DFT results

- unsupported 6-cation-layer HfO2 (101) slab cleaved from the tetragonal P42/nmc phase, indexed on a 3.6 × 3.6 × 5.2 Å cell, bare, doped with 2 N for O and 1 O vacancy per 45 Å² cell, dopants in the middle layers: r2SCAN+rVV10 (remark: not checked against measurements; the doped film is only metastable; the k-mesh can miss a band edge) E_vac − E_VBM at the surface with the higher E_vac 6.91 eV, IP (surface with the lower vacuum level) 6.57 eV, higher-vacuum-level-side electron affinity 2.80 eV, electron affinity χ at the face with the lower vacuum level 2.46 eV, calculated band gap E_g (counting any surface states) 4.11 eV
- a-InGaO (In:Ga = 1:1), O atom (bonded to 2 In and 1 Ga at 1.84 to 2.16 Å), non-defective cell, melt-quench realization 1: DFT-r2SCAN (remark: such values missed their lab check; a learned potential made the glass) ¹⁷O C_Q 3.91 MHz, asymmetry η_Q of the quadrupole coupling tensor 0.89
- CH3OH(ads) → CH3(ads) + OH(ads) on Ru(10-15): RPBE//rev-vdW-DF2 (remark: a lower path, on which other bonds change too, may exist) activation barrier relative to the adsorbed reactant 1.31 eV, E_TS relative to the gas-phase reactant 0.90 eV
- the gas-phase dissociation Ta(OMe)⁻ → Ta + OCH3⁻: ωB97M-V//ωB97X-D3(BJ) (remark: not checked against measurements; includes a large, rough spin-orbit shift; an atom's spin-orbit lowering may be too small) energy change on dissociation at 0 K 3.04 eV
- CdTe (F-43m), in tension along [110], other stresses relaxed: DFT-r2SCAN deformation energy ΔE at 15% strain in tension 75.0 meV atom⁻¹, deformation energy ΔE at 17.5% strain in tension 96.3 meV atom⁻¹, deformation energy ΔE at 20% strain in tension 118.3 meV atom⁻¹, deformation energy ΔE at 22.5% strain in tension 140.3 meV atom⁻¹, deformation energy ΔE at 23.8% strain in tension 151.4 meV atom⁻¹, deformation energy ΔE at 25% strain in tension 161.8 meV atom⁻¹
- Al8Mo3 (C2/m), Al-Mo divacancy, cell with β = 101°: RPBE (remark: the same calculation in r2SCAN missed its lab check on diffusion in compounds; a lower path may exist; uses lower magnetic states in which it wasn't relaxed; the path runs obliquely to this direction) energy barrier for migration in the a direction, E_m 3.46 eV, E_a for diffusion ∥ a, including the formation energy, stoichiometric material at 300 °C 6.26 eV, migration energy along a, referenced to the lowest-energy metastable state on the migration path 3.09 eV
- α-Ti (P63/mmc), N interstitial migration, path: the lowest for long-range travel: RPBE E_mig 2.29 eV
- reaction HfF4(g) + e⁻ → HfF3⁺(g) + F⁻(g) + e⁻: ωB97M-V//ωB97X-D3(BJ) (remark: not checked against measurements) thermodynamic threshold (T = 0 K) 11.60 eV